Simulation summary

monoclinic Cs2F2H4K3Na (C2)
functional: DFT (r2SCAN)
unit-cell parameter a: 6.533 Å
b-axis lattice constant: 13.51 Å
length of lattice vector c: 6.539 Å
theoretical density: 2.652 g/cm³
mean nearest-neighbor separation: 2.554 Å
interaxial angle β in the conventional cell: 103.5 °

orthorhombic Al2As3Ga2Sb (Pmm2), +1.5% biaxial strain in the (001) plane
functional: hybrid DFT (HSE06)
unit-cell parameter a: 4.168 Å
b-axis lattice constant: 4.169 Å
length of lattice vector c: 11.42 Å
theoretical density: 4.519 g/cm³
mean nearest-neighbor separation: 2.509 Å
shortest Sb nearest-neighbour distance: 2.617 Å

orthorhombic GaTi5 (Cmmm)
functional: DFT (r2SCAN)
unit-cell parameter a: 4.031 Å
b-axis lattice constant: 12.30 Å
length of lattice vector c: 4.008 Å
theoretical density: 5.166 g/cm³
mean nearest-neighbor separation: 2.842 Å
shortest Ti nearest-neighbour distance: 2.842 Å

L12 Pd3Pt (Pm-3m)
functional: DFT (r2SCAN)
unit-cell parameter a: 3.912 Å
theoretical density: 14.27 g/cm³
mean nearest-neighbor separation: 2.766 Å